- silver iodate (Pca2_1), on the r2SCAN+rVV10 structure: PBE0 calculated minimum direct band gap 4.64 eV; vs expt.: band gap = 3.4 eV (approximate value)
- monoclinic sodium aluminum fluoride: r²SCANh formation energy -3.44 eV per atom; vs expt.: formation enthalpy = -3307.6 kJ/mol, or -3.4281 eV/atom (cryolite, 298 K)
- Ag6Mo10O33 (P-1): RPBE (remark: it relaxed far from the starting structure) high-frequency dielectric constant ε_∞ 3.33
- zinc-blende CdS (F-43m): PBE0 calculated band gap 2.74 eV; vs expt.: band gap = 2.42 eV (sphalerite, 298 K)